Computed values

Compound & Symmetry & System & Functional & Remark & Result & measured \\
\hline
Bi$_4$Se$_5$Te & Cm, no. 8 & - & r2SCAN+D3(BJ) & - & effective mass of electrons 0.15 m0 & - \\
Ge$_2$Ru$_2$Zr & I4/mmm, no. 139 & - & AM05 & - & density of states N(E) averaged over approximately E$_F$ ± 0.4 eV 0.496 states/eV per atom & - \\
Nb$_4$RhTi$_4$ & I4/mmm, no. 139 & - & OFR2 & - & density of states N(E) averaged over approximately E$_F$ ± 0.4 eV 1.350 states/eV per atom & - \\
baddeleyite-type titanium dioxide & P2$_1$/c, no. 14 & Sb$_\text{Ti}$, 1 in 8 & hybrid DFT (HSE06) & - & calculated largest gap near E$_F$ 3.392 eV; calculated energy gap between occupied and unoccupied states 0.000 eV & undoped TiO2 (phase not stated): band gap = 3.1 eV (298 K) \\
Mg2Zn4S5Te & Cm & - & SCAN & doubtful: it includes the strain energy of another functional's geometry & ΔH$_f$ -1.07 eV per atom & - \\
AuInSn & Cm & neutral Au vacancy (site 1 of 4), 36-atom cell, from the pure elements & optB88-vdW & doubtful: it includes the strain energy of another functional's geometry & formation energy 0.46 eV & - \\
NP$_7$Sn$_4$ & R3, no. 146 & - & WC & doubtful: it includes the strain energy of another functional's geometry & mixing enthalpy with respect to Pa$\bar{3}$ SnN$_2$ and Pa$\bar{3}$ SnP$_2$ 53.16 meV per atom & - \\
Pt2Ni3Cu5 & P-6m2 & Au substituting for Pt, 25% Au & v2-sregTM & doubtful & spin polarisation of the electronic states near the Fermi level -20.60 %; total spin magnetic moment of the cell 1.23 Bohr magnetons & - \\
ScCu4In3O8 & P2/m & P substituting for O (site 2 of 4), 1 in 16 & vdW-DF-cx & doubtful: it includes the strain energy of another functional's geometry & substitution energy 4.74 eV & - \\
Ag$_2$Si$_4$Y$_3$ & C2/m, no. 12 & Sb$_\text{Si}$ (next to 2 Ag and 1 Si), 1 in 12 & HSE12 & - & density of states N(E) averaged over approximately E$_F$ ± 0.4 eV 0.261 states/eV per atom & - \\
Al$_4$ScY & F$\bar{4}$3m, no. 216 & Zr$_\text{Sc}$, 1 in 8 & DFT-PBEsol & doubtful & substitution energy -0.15 eV & - \\
AlBiO$_3$ & C2/m, no. 12 & - & MS1 & doubtful: it includes the strain energy of another functional's geometry & ΔH$_f$ -2.10 eV per atom & - \\
Al$_6$As$_6$GaSb & Cm, no. 8 & - & DFT (r2SCAN) & - & calculated largest gap near E$_F$ 1.365 eV; calculated energy gap between occupied and unoccupied states 1.365 eV & - \\
Fe4CoAl & P4/mmm & - & DFT-PBEsol & - & ΔH$_f$ -0.11 eV per atom & - \\
Ag$_3$AuBi$_4$Sr$_4$ & P$\bar{4}$3m, no. 215 & - & DFT-PBEsol & - & volume 29.4 Å³ per atom & - \\
Au$_2$Ba & I4$_1$/amd, no. 141 & (110)-oriented surface, 7.8 Å film & hybrid DFT (HSE06) & doubtful: the k-mesh, or the interpolation on it, may be too coarse & density of states N(E) averaged over approximately E$_F$ ± 0.2 eV 0.263 states/eV per atom & - \\
AgHfPd$_2$ & P4/mmm, no. 123 & Zr$_\text{Hf}$, 1 in 8 & PET-OMAD-S (machine-learned potential) & - & substitution energy 0.15 eV & - \\
AsIrTe & P2$_1$/c, no. 14 & (001)-oriented surface, 12.4 Å film & TM & - & conduction band minimum below the vacuum level 4.55 eV & - \\
CuIrS2 & C2/m & (100) surface, 5.8 Å film & DFT (r2SCAN) & doubtful: the cells may differ in a second way, such as a distortion that only some of them made, so their differences needn't come from the stated change & specific surface energy 0.91 J/m^2 & - \\
NiPS & P2$_1$/c, no. 14 & (001)-oriented surface, 10.9 Å film & DFT-PBEsol & - & specific surface energy 0.53 J/m^2 & - \\
Fe$_3$NiPt$_2$ & P4/mmm, no. 123 & (110)-oriented surface, 11.2 Å film & DFT-PBEsol & - & work function φ 4.99 eV & - \\
Co2NiAl3 & P3m1 & (11-20) surface, 8.1 Å film & DFT-PBEsol & - & mean nearest-neighbour distance 2.353 Å; film thickness measured between the outermost atomic centers 7.266 Å; closest atom–atom distance 2.243 Å & - \\
NbMnPd14 & P4/mmm & neutral Pd vacancy (site 2 of 5), 32-atom cell, from the pure elements & DFT (r2SCAN) & - & formation energy 1.29 eV & - \\
americium(II) iodide & P2$_1$/c, no. 14 & - & DFT (r2SCAN) & - & highest spin magnetic moment among all atomic sites 6.754 Bohr magnetons & - \\
InBiSe2 & R-3m & (10-10) surface, 8.5 Å film & DFT-PBEsol & - & work function φ 3.98 eV & - \\
Al$_2$As$_3$Ga & P6$_3$mc, no. 186 & (10$\bar{1}$0)-oriented surface, 10.4 Å film & PBEsol+D3(BJ) & - & ionisation energy 5.12 eV & - \\
vacancy-ordered double perovskite cesium hafnium bromide & Fm$\bar{3}$m, no. 225 & (111)-oriented surface, 12.4 Å film & r2SCAN+rVV10+SOC & - & ionisation energy 6.44 eV & - \\
O$_4$TiW & P2$_1$2$_1$2, no. 18 & (010)-oriented surface, 9.9 Å film & DFT-PBEsol & - & ionisation energy 4.98 eV & - \\
CoFeNi$_{10}$Pd$_4$ & C2/m, no. 12 & - & SevenNet-0 (machine-learned potential) & - & polycrystalline transverse sound velocity 1.748 km/s; Θ$_D$ (elastic) 256.1 K & - \\
Hg$_2$S$_4$SeZn$_3$ & I$\bar{4}$m2, no. 119 & - & DFT-PBEsol & - & incompressibility 68 GPa & - \\
rhombohedral Rb$_{2}$KCu$_{3}$As$_{2}$ & R-3m & neutral missing rubidium atom (VRb), 32 atoms per supercell, pure elements as reference & DFT (r2SCAN) & - & formation energy 1.43 eV & - \\
GeS2 & Fdd2 & (010) surface, 15.0 Å film & TPSS & - & conduction band minimum below the vacuum level 4.44 eV & - \\